First-principles data

- gaseous P(SH)⁻, doublet, anion of: (sulfanyl)phosphorus: ωB97X-D3(BJ) harmonic wavenumber (mode 1 of 3 in ascending order) 473 cm-1, harmonic wavenumber (mode 2 of 3 in ascending order) 821 cm-1, harmonic wavenumber (mode 3 of 3 in ascending order) 2565 cm-1
- θ-Al2O3 [C2/m], N on O's site, in its lowest form at each charge: r²SCAN (remark: not checked against measurements) transition level above valence band (+1/0) 0.27 eV, pressure coefficient of the transition level's height above the valence band (+1/0) -8 meV/GPa, pressure coefficient of the transition level's depth below the conduction band (+1/0) 53 meV/GPa